Within DFT-HSE06, V_O + F near the interface of a-SiO2 on a-InGaZnO4 (2.2 Å into the amorphous InGaZnO4 from interface 1) (remark: one site in one model; not checked against measurements) is found to have a binding energy (positive if bound) relative to interstitial F 5.1 Å into the amorphous InGaZnO4, Fermi level at the CBM of amorphous InGaZnO4 of 2.04 eV.